Formula	Symmetry	Theory	Remark	Result
In	I4/mmm	PBEsol	doubtful	average nearest-neighbor distance 3.221 angstrom; avg. NN distance at the In site (6 neighbors) 3.250 angstrom
ordered Hg0.5Zn0.5Te	P3m1	PW91	doubtful: the gap is so narrow that the bands may be crossed or inverted	theoretical min. direct gap 0.025 eV